Calculated properties

At the r2SCAN level, a (111) slab of intermetallic Y2AgTl (space group Fm-3m) shows a specific surface energy of 1.06 J/m2.